Simulation summary

Compound & Symmetry & Theory & Result \\
\hline
Al1 Mg1 Si1 & P4/nmm, #129 & r²SCAN & principal EFG component V_zz at the Mg site -1.16 ×10²¹ V/m²; electric field gradient asymmetry η at the magnesium nucleus 0.00; Mg quadrupolar coupling magnitude 5.60 MHz; Mg NQR frequency ν_NQR (highest line) 1.68 MHz; principal EFG component V_zz at the Al site -0.09 ×10²¹ V/m²; electric field gradient asymmetry η at the aluminum nucleus 0.00 \\
Nb1 Te4 Zr1 & C2/m, #12 & r²SCAN+rVV10 & principal EFG component V_zz at the Zr site -6.08 ×10²¹ V/m²; electric field gradient asymmetry η at the zirconium nucleus 0.25; Zr quadrupolar coupling magnitude 25.9 MHz; Zr NQR frequency ν_NQR (highest line) 7.67 MHz; principal EFG component V_zz at the Nb site -6.45 ×10²¹ V/m²; electric field gradient asymmetry η at the niobium nucleus 0.37 \\
Ga3 Ti2 Zn1 & Cmmm, #65 & r²SCAN & principal EFG component V_zz at the Ti site 2.22 ×10²¹ V/m²; electric field gradient asymmetry η at the titanium nucleus 0.52; Ti quadrupolar coupling magnitude 13.3 MHz; Ti NQR frequency ν_NQR (highest line) 2.77 MHz; principal EFG component V_zz at the Zn site 4.10 ×10²¹ V/m²; electric field gradient asymmetry η at the zinc nucleus 0.27 \\
Ba1 Ca2 Ge4 & Immm, #71 & r²SCAN & principal EFG component V_zz at the Ba site -4.72 ×10²¹ V/m²; electric field gradient asymmetry η at the barium nucleus 0.33; Ba quadrupolar coupling magnitude 26.9 MHz; Ba NQR frequency ν_NQR (highest line) 13.7 MHz; principal EFG component V_zz at the Ca site -0.22 ×10²¹ V/m²; electric field gradient asymmetry η at the calcium nucleus 0.98 \\